| Formula | Case | Method | Remark | log10(kf/s⁻¹) at 300 °C starting from the adsorbed pre-reaction complex | log10(kf/s⁻¹) at 400 °C starting from the adsorbed pre-reaction complex |
|---|---|---|---|---|---|
| a-SiO2 (4.1 OH/nm²) | reaction O-SiMe2Cl* + H2O → O-SiMe2(OH)* + HCl (co-reactant's ligand exchange; following O-H* + SiMe2Cl2 → O-SiMe2Cl* + HCl; the grafted Si is bonded to one O of the surface), periodic cell with a 1.45 nm² cross section | transition-state theory on r2SCAN+rVV10 | this method missed its lab check on barriers; one patch of a glass that a learned potential made | 1.5 | 2.6 |